First-principles data

Within r2SCAN+rVV10, the reaction O-H* + O-Sn(iPr)(NMe2)2* → (O)2Sn(iPr)(NMe2)* + HNMe2 (later ligand exchange; following O-H* + Sn(iPr)(NMe2)3 → O-Sn(iPr)(NMe2)2* + HNMe2; the grafted Sn is bonded to one O of the surface) on hydroxylated rutile SnO₂(110) with 4.7 on-top OH and 4.7 bridging OH per square nanometre (1.29 nm² surface cell) (remark: sensitive to the slab's thickness) is found to have a ZPE(separated products) − ZPE(initial state) of 0.03 eV.